Simulation summary

formula & space group & theory & result \\
\hline
BaB$_{4}$O$_{6}$F$_{2}$ & Cc, monoclinic & r2SCAN & hydrostatic pressure coefficient of the energy gap 23.6 meV/GPa; calculated slope of E$_{g}$ versus the natural logarithm of volume -0.59 eV; calculated derivative of the smallest direct gap with respect to ln V -0.83 eV; B 24.8 GPa \\
Sr$_{3}$SeS$_{2}$ & P$\bar{3}$m1, trigonal & r2SCAN+rVV10 & stiffness coefficient c$_{11}$ 94.6 GPa; stiffness coefficient c$_{12}$ 25.9 GPa; stiffness coefficient c$_{13}$ 34.5 GPa; stiffness coefficient c$_{33}$ 86.0 GPa; stiffness coefficient c$_{44}$ 43.2 GPa; stiffness coefficient c$_{14}$ 12.1 GPa \\